With DFT-PBEsol, we obtain for Cs2O6S2Zn (space group R-3m) an enthalpy of formation of -1.6 eV per atom.
With DFT-PBEsol, we obtain for Au4BClN2 (space group P4/mmm) an enthalpy of formation of 0.5 eV per atom.
Calculations on O5TaV (space group Cmcm) with DFT-PBEsol (remark: doubtful) yield an enthalpy of formation of -2.4 eV per atom.
With rev-vdW-DF2, we obtain for AgBrClIn (space group Amm2) an enthalpy of formation of -0.7 eV per atom.
Calculations on CSi6Sn (space group R3m) with DFT-PBE yield an enthalpy of formation of 0.3 eV per atom.
With DFT-PBE, we obtain for CuRu (space group Cmmm) (remark: doubtful: it includes the strain energy of another functional's geometry) an enthalpy of formation of 0.4 eV per atom.
With PET-MAD-S 1.6 (machine-learned potential), we obtain for BiLiN4Ta2 (space group I-4m2) an enthalpy of formation of -0.4 eV per atom.
With DFT-r2SCAN, we obtain for Ge2HfSi (space group P-4m2) an enthalpy of formation of 0.3 eV per atom.
Calculations on a 2D sheet of BiMn2PS6 with DFT (LDA) (remark: doubtful: it includes the strain energy of another functional's geometry) yield an enthalpy of formation of -0.3 eV per atom.
Calculations on BN5Sc4 (space group R-3m) with MACE-MPA-0 (machine-learned potential) yield an enthalpy of formation of -1.3 eV per atom.
Calculations on GeNiPdSi (space group Pm) with DFT-PBE yield an enthalpy of formation of -0.4 eV per atom.
With MACE-MPA-0 (machine-learned potential), we obtain for Co4HfZrSi4 (space group C2/m) an enthalpy of formation of -0.8 eV per atom.